According to GGA-PBE, the (001) facet of Al₂CuMg in Cmcm (10.6 Å film) has a work function of 4.3 eV.

At the rev-vdW-DF2 level, the (100) facet of TaScB₂ in Pmn2₁ (9.4 Å film) shows a work function of 3.8 eV.

In the lab, Ni (Fm-3m) shows a work function of 5.15 eV (clean metal electrode). According to LDA, the (311) facet of Ni (8.3 Å film) has a work function of 5.1 eV.

At the LDA level, a two-dimensional structure of Sn₂Pb₂S₃Se₃ in C2/m (2 layers) shows a work function of 5.6 eV.